First-principles data

compound; space group; theory; result
Sr2LaTa3O11; Immm; DFT-r2SCAN; "electron m* (∥ a) 0.69 m₀; electron effective mass me* along the b direction 3.2 m₀; c-axis electron effective mass 5.7 m₀"
VO2F; P1; DFT-r2SCAN; "effective mass of electrons in the [011] direction 0.72 m₀; CB effective mass me* at 17° from the a* direction 4.1 m₀"
Cs2MgMnH6; P-3m1; DFT-r2SCAN; "mn* parallel to the (001) plane 1.7 m₀; c-axis electron effective mass 1.8 m₀"
CeAc(BO3)2; C2/c; r2SCAN+U; "electron effective mass along a direction 5° from [001] 10 m₀; CB effective mass me* at 5° from the a* direction 29 m₀; electron effective mass me* along the b direction 34 m₀"
Zn5SeS4; I-4m2; DFT-r2SCAN; "mn* parallel to the (001) plane 0.19 m₀; c-axis electron effective mass 0.19 m₀"
BiAuO2; C2/m; DFT-r2SCAN; "electron effective mass along a direction 22° from [001] 0.28 m₀; electron effective mass me* along the b direction 0.35 m₀; effective mass of electrons in the [101] direction 0.43 m₀"
Ba2CaV2O8; R-3m; DFT-r2SCAN; "mn* parallel to the (001) plane 2.6 m₀; c-axis electron effective mass 2.1 m₀"
Ag5PS4Cl2; Amm2; DFT-r2SCAN; "electron effective mass me* along the b direction 0.21 m₀; c-axis electron effective mass 0.30 m₀; electron m* (∥ a) 0.32 m₀"
SrLaNiTaO6; Cm; r2SCAN+U; "c-axis electron effective mass 1.2 m₀; electron effective mass me* along the b direction 12 m₀"
SrPtV2O8; P-3m1; DFT-r2SCAN; mn* parallel to the (001) plane 1.9 m₀
Rb2ZnSnBr6; R-3; r2SCAN+rVV10; "mn* parallel to the (001) plane 0.30 m₀; c-axis electron effective mass 0.33 m₀"
cotunnite-type thorium dioxide; -; DFT-r2SCAN; "electron m* (∥ a) 1.4 m₀; c-axis electron effective mass 1.9 m₀; electron effective mass me* along the b direction 2.2 m₀"